compound & symmetry & system & theory & remark & result \\
\hline
CsK2Nb3O9 & P3m1 & - & LDA & doubtful: it includes the strain energy of another functional's geometry & energy of mixing from KNbO3 and CsNbO3 in the R3m structure 14.95 meV/atom \\
Al6Ga2Mn & P-62m & - & PBEsol & without LO-TO splitting & highest zone-center phonon 329 cm-1 \\
F6Li2Te & P-31m & - & AFQMC & - & cohesive energy 3.744 eV/atom \\
Cd2HgSe4Zn & Cm & (001) in-plane biaxial strain of -0.8% & PET-OMat-S (machine-learned potential) & - & energy relative to the unstrained cell 0.690 meV/atom; mean in-plane stress, positive in tension -0.489 GPa \\